Simulation summary

| compound | system | method | remark | result |
|---|---|---|---|---|
| W (110), bare | MoOCl4 adsorbed on a full inhibitor layer of butanal (bound by butanal → C4H7O* + ½ H2; 4.0 per nm²), less one molecule per cell,, 1.48 nm² supercell, gas pressure 10 Pa | transition-state theory on r²SCAN+rVV10 | not checked against measurements; with estimated vibrations | log10(θ) at adsorption-desorption equilibrium for the intact molecule, 400 °C, reactions ignored 0.0 |
| Ru (0001), bare | trichloro(cyclopentadienyl)hafnium adsorbed, 1.01 nm² supercell, gas pressure 10 Pa | transition-state theory on r²SCAN+rVV10 | the adsorbed molecule has a nearly broken bond | log10(θ) at adsorption-desorption equilibrium for the intact molecule, 250 °C, reactions ignored 0.0 |
| pristine TiN(100) | MoOCl4 adsorbed on a full inhibitor layer of butylphosphonic acid (bound by BuPO3H2 → PC4H10O3* + ½ H2; 5.6 per nm²), 1.78 nm² supercell, gas pressure 10 Pa | transition-state theory on r²SCAN+rVV10 | not checked against measurements; each molecule is taken to wait as the bound ion; the adsorbed precursor is ionized, so this holds only at about one per cell; with estimated vibrations | log10(θ) at adsorption-desorption equilibrium for the intact molecule, 400 °C, reactions ignored -2.4 |
| Mo (110), bare | bis(ethylcyclopentadienyl)ruthenium adsorbed on a full inhibitor layer of butanal (bound by butanal → C4H7O* + ½ H2; 5.9 per nm²), less one molecule per cell,, 1.54 nm² supercell, gas pressure 10 Pa | transition-state theory on optB88-vdW//r²SCAN+rVV10 | not checked against measurements; with estimated vibrations | log10(θ) at adsorption-desorption equilibrium for the intact molecule, 250 °C, reactions ignored -6.5 |